Computed values

According to LAK on r2SCAN geometries, an In atom (bonded to 4 O; to 5 O without the defect; 2.49 Å from the defect) at an O vacancy holding two H (charge +2; as one H on metal and a hydroxyl; the missing O was bonded to 3 In and 1 Ga; nearest metals Ga at 1.8 Å, In at 2.3 Å, In at 2.5 Å, In at 2.5 Å and Ga at 3.6 Å) in amorphous mixed oxide of indium, gallium and zinc in the atomic proportions 2:1:2 (remark: such values missed their lab check, which had only other elements; a learned potential made the glass; the sign means little, as η is near 1) has a ¹¹⁵In quadrupole coupling C_Q (eQV_zz/h) of -250 MHz.